Calculated properties

compound & space group & method & result \\
\hline
Li2CsP & No. 59 & r2SCAN+rVV10 & electron effective mass m_n* (density of states) 0.34 m_e; CB effective density of states at 300 K 4.9e+18 cm⁻³; energy of the next conduction band above the lowest one 0.28 eV; effective mass of holes 0.70 m_e; hole DOS effective mass 1.7 m_e; 300 K effective density of valence-band states N_V 5.6e+19 cm⁻³ \\
TlCaCl3 (thallium calcium chloride) & No. 63 & r2SCAN+rVV10 & electron effective mass m_n* (density of states) 1.2 m_e; CB effective density of states at 300 K 3.1e+19 cm⁻³; energy of the next conduction band above the lowest one 0.00 eV; effective mass of holes 2.0 m_e; hole DOS effective mass 1.8 m_e; 300 K effective density of valence-band states N_V 6.2e+19 cm⁻³ \\
FeTlO3 & No. 62 & r2SCAN+U & electron effective mass m_n* (density of states) 0.27 m_e; CB effective density of states at 300 K 3.5e+18 cm⁻³; energy separation to the next conduction band of the same spin 1.60 eV; effective mass of holes 1.2 m_e; hole DOS effective mass 1.9 m_e; 300 K effective density of valence-band states N_V 6.3e+19 cm⁻³ \\
PdAg6F8 & No. 162 & r2SCAN & electron effective mass m_n* (density of states) 0.45 m_e; CB effective density of states at 300 K 7.5e+18 cm⁻³; energy separation to the next conduction band of the same spin 1.21 eV; effective mass of holes 18 m_e; hole DOS effective mass 19 m_e; 300 K effective density of valence-band states N_V 2.1e+21 cm⁻³ \\
RaPb(BO3)2 & R-3 & r2SCAN & electron effective mass m_n* (density of states) 0.88 m_e; CB effective density of states at 300 K 2.1e+19 cm⁻³; energy of the next conduction band above the lowest one 3.53 eV; effective mass of holes 5.7 m_e; hole DOS effective mass 11 m_e; 300 K effective density of valence-band states N_V 9.2e+20 cm⁻³ \\
YBaLiO3 & No. 63 & r2SCAN & electron effective mass m_n* (density of states) 0.67 m_e; CB effective density of states at 300 K 1.4e+19 cm⁻³; energy of the next conduction band above the lowest one 0.70 eV; effective mass of holes 2.5 m_e; hole DOS effective mass 3.8 m_e; 300 K effective density of valence-band states N_V 1.9e+20 cm⁻³ \\
Ga2NaKBr8 & No. 148 & r2SCAN+rVV10 & electron effective mass m_n* (density of states) 0.47 m_e; CB effective density of states at 300 K 8.1e+18 cm⁻³; energy of the next conduction band above the lowest one 0.53 eV; effective mass of holes 8.1 m_e; hole DOS effective mass 16 m_e; 300 K effective density of valence-band states N_V 1.5e+21 cm⁻³ \\
Sc2P3N7 & No. 113 & r2SCAN & electron effective mass m_n* (density of states) 1.3 m_e; CB effective density of states at 300 K 3.7e+19 cm⁻³; energy of the next conduction band above the lowest one 0.43 eV; effective mass of holes 1.8 m_e; hole DOS effective mass 3.9 m_e; 300 K effective density of valence-band states N_V 1.9e+20 cm⁻³ \\